DFT results

compound; space group; system; functional; remark; ²⁹Si principal hyperfine coupling constant (smallest in magnitude) [MHz]; intermediate-magnitude principal value of the ²⁹Si hyperfine tensor [MHz]; largest-magnitude principal value of the ²⁹Si hyperfine tensor [MHz]
Si; -; (N_Si–Oᵢ) defect complex, charge 0, spin 1/2, about C1 symmetry, nucleus: Si with 4 Si at 2.35 to 2.36 Å, 3.74 Å from the atom with the most spin; HSE06 hybrid DFT; the isotropic part lacks core polarization; -29.3; -30.8; -42.3
4H-SiC; P6₃mc; B_Si, 4H polytype, charge 0, spin 1/2, on the hexagonal site of Si, about Cs symmetry, nucleus: Si with 4 C at 1.86 to 1.89 Å, 1.86 Å from the atom with the most spin, mean of 2 alike; HSE06 hybrid DFT; the isotropic part lacks core polarization; 26.2; 27.2; 28.9